First-principles data

DFT-PBEsol gives Ta2Al3 [C2/m] a volume per atom of 16.3 Å³/atom.
MACE-MPA-0 (machine-learned potential) gives ScZn3 [No. 194] a volume per atom of 16.5 Å³/atom.
SevenNet-l3i5 (machine-learned potential) gives CaLaPt [No. 63] a volume per atom of 31.1 Å³/atom.
PET-OMat-S (machine-learned potential) predicts that AlBNP [No. 26] has a volume per atom of 11.7 Å³/atom.